Relaxed structures from a DFT study of CH3O adsorbed on Al-terminated D023-ZrAl3(110)

They can include metastable forms and reference structures, such as a clean host or a free molecule. Learned potentials proposed many of the starting structures, and made any amorphous part.

A slab (Al66CH3OZr18), relaxed in rev-vdW-DF2 with the first 48 atoms held:
89
Lattice="12.1265 0 0 -0.2084 12.1247 0 0 0 25" pbc="T T F"
Al 6.063 0 6
Al 0.993 1.01 6
Al 8.05 2.021 6
Al 2.979 3.031 6
Al 10.036 4.042 6
Al 4.966 5.052 6
Al -0.104 6.062 6
Al 6.952 7.073 6
Al 1.882 8.083 6
Al 8.938 9.094 6
Al 3.869 10.104 6
Al 10.925 11.114 6
Al 3.529 0.505 7.417
Zr 10.662 1.439 7.417
Zr 5.437 2.602 7.417
Al 0.444 3.537 7.417
Al 7.502 4.546 7.417
Zr 2.508 5.481 7.417
Zr 9.41 6.644 7.417
Al 4.416 7.579 7.417
Al 11.474 8.588 7.417
Zr 6.481 9.523 7.417
Zr 1.256 10.685 7.417
Al 8.389 11.62 7.417
Al 6.063 0 8.834
Al 0.993 1.01 8.834
Al 8.05 2.021 8.834
Al 2.979 3.031 8.834
Al 10.036 4.042 8.834
Al 4.966 5.052 8.834
Al -0.104 6.062 8.834
Al 6.952 7.073 8.834
Al 1.882 8.083 8.834
Al 8.938 9.094 8.834
Al 3.869 10.104 8.834
Al 10.925 11.114 8.834
Zr 3.451 0.581 10.25
Al 10.584 1.516 10.25
Al 5.515 2.525 10.25
Zr 0.522 3.46 10.25
Zr 7.423 4.623 10.25
Al 2.43 5.558 10.25
Al 9.488 6.567 10.25
Zr 4.495 7.502 10.25
Zr 11.396 8.665 10.25
Al 6.403 9.599 10.25
Al 1.334 10.608 10.25
Zr 8.467 11.543 10.25
Al 6.064 0 11.585
Al 8.046 2.026 11.591
Al 10.031 4.045 11.591
Al -0.105 6.062 11.585
Al 1.885 8.083 11.589
Al 3.869 10.101 11.589
Al 1.004 1.024 11.723
Al 2.97 3.022 11.729
Al 4.984 5.066 11.711
Al 6.938 7.055 11.711
Al 8.948 9.103 11.729
Al 10.911 11.103 11.723
Zr 10.648 1.454 13.059
Zr 5.447 2.595 13.051
Zr 2.504 5.493 13.051
Zr 9.417 6.634 13.051
Zr 6.468 9.526 13.051
Zr 1.267 10.674 13.054
Al 7.472 4.575 13.259
Al 4.465 7.531 13.298
Al 3.466 0.565 13.421
Al 0.507 3.479 13.418
Al 11.413 8.65 13.421
Al 8.448 11.558 13.418
Al -0.101 6.065 14.229
Al 1.881 8.081 14.248
Al 3.87 10.105 14.248
Al 5.852 12.122 14.229
Al 8.041 2.012 14.253
Al 10.044 4.05 14.253
Al 1.001 1.02 14.538
Al 10.915 11.106 14.538
Al 2.967 3.021 14.56
Al 4.921 5.012 14.559
Al 6.991 7.117 14.559
Al 8.949 9.105 14.56
O 6.003 6.018 15.765
H 7.381 4.654 16.583
C 6.635 5.397 16.912
H 5.863 4.902 17.518
H 7.127 6.175 17.511

A slab (Al66CH3OZr18), relaxed in rev-vdW-DF2 with the first 48 atoms held:
89
Lattice="12.1265 0 0 -0.2084 12.1247 0 0 0 25" pbc="T T F"
Al 6.063 0 6
Al 0.993 1.01 6
Al 8.05 2.021 6
Al 2.979 3.031 6
Al 10.036 4.042 6
Al 4.966 5.052 6
Al -0.104 6.062 6
Al 6.952 7.073 6
Al 1.882 8.083 6
Al 8.938 9.094 6
Al 3.869 10.104 6
Al 10.925 11.114 6
Al 3.529 0.505 7.417
Zr 10.662 1.439 7.417
Zr 5.437 2.602 7.417
Al 0.444 3.537 7.417
Al 7.502 4.546 7.417
Zr 2.508 5.481 7.417
Zr 9.41 6.644 7.417
Al 4.416 7.579 7.417
Al 11.474 8.588 7.417
Zr 6.481 9.523 7.417
Zr 1.256 10.685 7.417
Al 8.389 11.62 7.417
Al 6.063 0 8.834
Al 0.993 1.01 8.834
Al 8.05 2.021 8.834
Al 2.979 3.031 8.834
Al 10.036 4.042 8.834
Al 4.966 5.052 8.834
Al -0.104 6.062 8.834
Al 6.952 7.073 8.834
Al 1.882 8.083 8.834
Al 8.938 9.094 8.834
Al 3.869 10.104 8.834
Al 10.925 11.114 8.834
Zr 3.451 0.581 10.25
Al 10.584 1.516 10.25
Al 5.515 2.525 10.25
Zr 0.522 3.46 10.25
Zr 7.423 4.623 10.25
Al 2.43 5.558 10.25
Al 9.488 6.567 10.25
Zr 4.495 7.502 10.25
Zr 11.396 8.665 10.25
Al 6.403 9.599 10.25
Al 1.334 10.608 10.25
Zr 8.467 11.543 10.25
Al 6.058 0.003 11.591
Al 8.049 2.02 11.585
Al 10.038 4.041 11.589
Al -0.104 6.06 11.589
Al 1.883 8.084 11.584
Al 3.866 10.109 11.591
Al 1.011 1.025 11.711
Al 2.966 3.013 11.711
Al 4.975 5.062 11.729
Al 6.939 7.061 11.724
Al 8.95 9.107 11.723
Al 10.915 11.105 11.729
Zr 10.658 1.452 13.051
Zr 5.445 2.592 13.051
Zr 2.496 5.485 13.051
Zr 9.421 6.632 13.054
Zr 6.467 9.537 13.059
Zr 1.266 10.678 13.051
Al 3.5 0.533 13.259
Al 0.492 3.489 13.298
Al 7.44 4.608 13.421
Al 4.476 7.516 13.418
Al 11.411 8.648 13.421
Al 8.453 11.561 13.419
Al 8.053 2.023 14.229
Al 10.035 4.04 14.248
Al -0.102 6.063 14.248
Al 1.88 8.08 14.229
Al 6.072 0.008 14.252
Al 3.86 10.095 14.252
Al 6.943 7.065 14.538
Al 8.947 9.103 14.538
Al 0.949 0.971 14.558
Al 3.018 3.076 14.558
Al 4.976 5.064 14.56
Al 10.913 11.104 14.56
O 2.031 1.977 15.764
H 3.409 0.615 16.584
C 2.662 1.357 16.912
H 1.89 0.862 17.517
H 3.153 2.136 17.511

A slab (Al66CH3OZr18), relaxed in rev-vdW-DF2 with the first 48 atoms held:
89
Lattice="12.1265 0 0 -0.2084 12.1247 0 0 0 25" pbc="T T F"
Al 6.063 0 6
Al 0.993 1.01 6
Al 8.05 2.021 6
Al 2.979 3.031 6
Al 10.036 4.042 6
Al 4.966 5.052 6
Al -0.104 6.062 6
Al 6.952 7.073 6
Al 1.882 8.083 6
Al 8.938 9.094 6
Al 3.869 10.104 6
Al 10.925 11.114 6
Al 3.529 0.505 7.417
Zr 10.662 1.439 7.417
Zr 5.437 2.602 7.417
Al 0.444 3.537 7.417
Al 7.502 4.546 7.417
Zr 2.508 5.481 7.417
Zr 9.41 6.644 7.417
Al 4.416 7.579 7.417
Al 11.474 8.588 7.417
Zr 6.481 9.523 7.417
Zr 1.256 10.685 7.417
Al 8.389 11.62 7.417
Al 6.063 0 8.834
Al 0.993 1.01 8.834
Al 8.05 2.021 8.834
Al 2.979 3.031 8.834
Al 10.036 4.042 8.834
Al 4.966 5.052 8.834
Al -0.104 6.062 8.834
Al 6.952 7.073 8.834
Al 1.882 8.083 8.834
Al 8.938 9.094 8.834
Al 3.869 10.104 8.834
Al 10.925 11.114 8.834
Zr 3.451 0.581 10.25
Al 10.584 1.516 10.25
Al 5.515 2.525 10.25
Zr 0.522 3.46 10.25
Zr 7.423 4.623 10.25
Al 2.43 5.558 10.25
Al 9.488 6.567 10.25
Zr 4.495 7.502 10.25
Zr 11.396 8.665 10.25
Al 6.403 9.599 10.25
Al 1.334 10.608 10.25
Zr 8.467 11.543 10.25
Al 8.052 2.02 11.586
Al 10.05 4.048 11.599
Al -0.09 6.085 11.597
Al 1.86 8.069 11.597
Al 3.862 10.09 11.599
Al 5.856 12.123 11.586
Al 1.005 1.03 11.718
Al 2.965 3.024 11.724
Al 4.973 5.067 11.724
Al 6.933 7.06 11.718
Al 8.953 9.108 11.718
Al 10.91 11.1 11.718
Zr 10.652 1.432 13.049
Zr 5.447 2.592 13.048
Zr 9.402 6.637 13.049
Zr 6.488 9.532 13.049
Zr 1.263 10.694 13.049
Zr 2.49 5.499 13.06
Al 11.418 8.642 13.314
Al 3.465 0.581 13.413
Al 0.5 3.456 13.419
Al 7.424 4.609 13.413
Al 4.498 7.524 13.419
Al 8.461 11.55 13.419
Al 6.072 0.008 14.238
Al 8.042 2.012 14.238
Al 11.889 5.961 14.229
Al 1.981 8.218 14.229
Al 9.992 3.997 14.252
Al 3.912 10.149 14.252
Al 1.002 1.018 14.547
Al 2.973 3.022 14.541
Al 4.975 5.058 14.541
Al 6.944 7.064 14.547
Al 8.974 9.099 14.552
Al 10.92 11.079 14.552
O 1.309 6.66 15.138
C 1.635 6.34 16.522
H 1.45 5.269 16.688
H 2.7 6.555 16.69
H 1.008 6.95 17.189

A slab (Al66CH3OZr18), relaxed in rev-vdW-DF2 with the first 48 atoms held:
89
Lattice="12.1265 0 0 -0.2084 12.1247 0 0 0 25" pbc="T T F"
Al 6.063 0 6
Al 0.993 1.01 6
Al 8.05 2.021 6
Al 2.979 3.031 6
Al 10.036 4.042 6
Al 4.966 5.052 6
Al -0.104 6.062 6
Al 6.952 7.073 6
Al 1.882 8.083 6
Al 8.938 9.094 6
Al 3.869 10.104 6
Al 10.925 11.114 6
Al 3.529 0.505 7.417
Zr 10.662 1.439 7.417
Zr 5.437 2.602 7.417
Al 0.444 3.537 7.417
Al 7.502 4.546 7.417
Zr 2.508 5.481 7.417
Zr 9.41 6.644 7.417
Al 4.416 7.579 7.417
Al 11.474 8.588 7.417
Zr 6.481 9.523 7.417
Zr 1.256 10.685 7.417
Al 8.389 11.62 7.417
Al 6.063 0 8.834
Al 0.993 1.01 8.834
Al 8.05 2.021 8.834
Al 2.979 3.031 8.834
Al 10.036 4.042 8.834
Al 4.966 5.052 8.834
Al -0.104 6.062 8.834
Al 6.952 7.073 8.834
Al 1.882 8.083 8.834
Al 8.938 9.094 8.834
Al 3.869 10.104 8.834
Al 10.925 11.114 8.834
Zr 3.451 0.581 10.25
Al 10.584 1.516 10.25
Al 5.515 2.525 10.25
Zr 0.522 3.46 10.25
Zr 7.423 4.623 10.25
Al 2.43 5.558 10.25
Al 9.488 6.567 10.25
Zr 4.495 7.502 10.25
Zr 11.396 8.665 10.25
Al 6.403 9.599 10.25
Al 1.334 10.608 10.25
Zr 8.467 11.543 10.25
Al 6.077 0.007 11.598
Al 8.063 2.043 11.598
Al 10.014 4.027 11.598
Al 12.016 6.048 11.598
Al 1.883 8.081 11.586
Al 3.871 10.103 11.586
Al 1.001 1.026 11.724
Al 2.96 3.019 11.718
Al 4.98 5.067 11.718
Al 6.937 7.058 11.718
Al 8.95 9.113 11.718
Al 10.91 11.107 11.724
Zr 5.428 2.595 13.048
Zr 2.515 5.491 13.049
Zr 9.416 6.653 13.048
Zr 6.471 9.515 13.049
Zr 1.266 10.676 13.048
Zr 10.645 1.456 13.06
Al 7.446 4.601 13.312
Al 3.451 0.568 13.413
Al 0.525 3.483 13.419
Al 4.489 7.508 13.419
Al 11.41 8.665 13.413
Al 8.445 11.54 13.42
Al 7.915 1.919 14.23
Al 10.135 4.179 14.23
Al 1.891 8.091 14.237
Al 3.861 10.095 14.237
Al -0.061 6.108 14.251
Al 5.81 12.081 14.251
Al 1.003 1.017 14.541
Al 2.971 3.023 14.546
Al 8.947 9.101 14.547
Al 10.919 11.105 14.541
Al 5.002 5.057 14.552
Al 6.948 7.037 14.553
O 9.46 2.622 15.138
C 9.789 2.298 16.519
H 9.594 1.229 16.685
H 10.857 2.502 16.683
H 9.171 2.912 17.19
